Simulation summary

optB88-vdW//r2SCAN+rVV10 run on pristine W(110), reaction NMe3 → C3H8N* + H* (by C-H scission; NMe3 = trimethylamine), 1.13 nm² of surface per supercell (remark: r2SCAN+rVV10 missed its lab check on barriers) finished: E_TS − E_IS, with the adsorbed state as initial state (IS) = 0.66 eV, transition-state level, with the zero of energy at the separated reactants = -0.60 eV
r2SCAN+rVV10 run on amorphous SiO2 with 4.1 OH groups per square nanometer, reaction O-H* + O-SiHCl2* → (O)2SiHCl* + HCl (later ligand exchange; following O-H* + SiHCl3 → O-SiHCl2* + HCl; the grafted Si is bonded to one O of the surface), slab model with a 1.45 nm² lateral cell (remark: this method missed its lab check on barriers; one patch of a glass that a learned potential made) finished: activation barrier = 1.07 eV, reverse activation energy from the adsorbed products = 1.13 eV, overall kinetic barrier for reaction and desorption (largest cumulative climb between any state and a later one) = 1.07 eV
r2SCAN+rVV10 run on otherwise bare GaAs(110), reaction PH3(g) + CH3* → PH2* + CH4(g) (exchange with a surface group; the molecule's H atom bonds to the surface group's C atom, and the rest of the molecule stays on the surface) at a surface Ga atom, neighbouring As site occupied by H, cell area 1.35 nm² (remark: not checked against measurements) finished: surface reaction barrier from the adsorbed reactant, E_act = 1.19 eV, ΔE‡ measured from the infinitely separated reactants = 0.29 eV, reverse activation energy from the adsorbed products = 1.23 eV
r2SCAN+rVV10 run on Si(100)-(2×1):H with one H on each dimer atom, etch step (*Si)2(*SiH)SiH + H2O(g) → (*Si)2(*SiH)Si(OH) + H2(g) (H2O replacing H), periodic surface cell, 1.18 nm² in area (remark: this method missed its lab check on barriers) finished: forward activation barrier starting from the adsorbed reactant = 1.61 eV, relative energy of the transition state, with the separated reactants as zero = 1.36 eV, reverse activation energy from the adsorbed products = 2.01 eV, overall barrier height with desorption, max(E_j − E_i) for state j after state i = 1.61 eV
rev-vdW-DF2//r2SCAN+rVV10 run on amorphous Al2O3 surface bearing 7.2 OH groups per nm², reaction O-H* + Ru(cymene)(chd) → O-Ru(chd)(cymene·H)* (Ru(cymene)(chd) = (1,3-cyclohexadiene)(p-cymene)ruthenium), 1.11 nm² of surface per supercell (remark: r2SCAN+rVV10 missed its lab check on barriers; a lower path may exist; an approximate top, which may be no true saddle; crowded by its periodic images; includes a surface proton's move; one patch of a glass that a learned potential made; the slab has a lower form) finished: E_TS − E_IS, with the adsorbed state as initial state (IS) = 2.00 eV
HSE06-D3(BJ)//r2SCAN+rVV10 with a ωB97M-V cluster correction run on 4H-SiC(0001) with all surface Si atoms passivated by one OH each, etch step (*C)3Si(OH) + HF(g) → (*C)3SiF + H2O(g) (HF replacing OH), simulation box with 0.98 nm² in-plane area (remark: r2SCAN+rVV10 missed its lab check on barriers; on the hexagonally stacked one of this polytype's two terraces) finished: E(TS) − E(adsorbed reactants) = 1.58 eV, transition-state energy minus the sum of the isolated reactant energies = 1.14 eV, reverse activation energy relative to the adsorbed products = 1.72 eV
r2SCAN+rVV10 run on hydroxylated monoclinic HfO2(001), with 7.6 bridging OH per nm², reaction O-H* + Ti(OiPr)4 → O-Ti(OiPr)3* + iPrOH (first ligand exchange), 1.06 nm² cell (remark: this method missed its lab check on barriers; a lower path may exist; crowded by its periodic images) finished: surface reaction barrier from the adsorbed reactant, E_act = 0.39 eV, ΔE‡ measured from the infinitely separated reactants = -2.13 eV, reverse activation energy from the adsorbed products = 0.59 eV
HSE06-D3(BJ)//r2SCAN+rVV10 run on hydroxylated ZrO2(-111) in the monoclinic phase, with 4.5 bridging OH/nm², reaction Hf(NMe2)4 → Hf(NMe2)3* + NMe2* (Hf(NMe2)4 = tetrakis(dimethylamido)hafnium), 1.33 nm² of surface per supercell (remark: r2SCAN+rVV10 missed its lab check on barriers; includes a rearrangement of the surface) finished: E_TS − E_IS, with the adsorbed state as initial state (IS) = 1.32 eV